Crystal & Space group & Case & Functional & Remark & Nearest-neighbor Mo-P distance (charge state 0) [Å] & Displacement of Mo from the lattice site in charge state 0 [Å] \\
\hline
cubic ordered In$_{0.25}$Al$_{0.75}$P & No. 215 & Mo dopant on an In site, alloy with ordered site occupancies & r2SCAN & this charge state isn't settled & 2.43 & 0.08 \\